DFT results

| Compound | Space group | System | Theory | Result |
|---|---|---|---|---|
| Mg9Si5 | P63/m | holes | HSE06+SOC | thermopower at room temperature for a doping level of 1e+18 cm⁻³ 302 μV K⁻¹; thermopower at room temperature for a doping level of 1e+19 cm⁻³ 200 μV K⁻¹; thermopower at room temperature for a doping level of 1e+20 cm⁻³ 69 μV K⁻¹; thermopower at room temperature for a doping level of 1e+21 cm⁻³ 47 μV K⁻¹ |
| InAlAs₂ (indium aluminum arsenide) | No. 160 | CB electrons | r2SCAN+SOC | thermopower at room temperature for a doping level of 1e+18 cm⁻³ -183 μV K⁻¹; thermopower at room temperature for a doping level of 1e+19 cm⁻³ -59 μV K⁻¹; thermopower at room temperature for a doping level of 1e+20 cm⁻³ -63 μV K⁻¹ |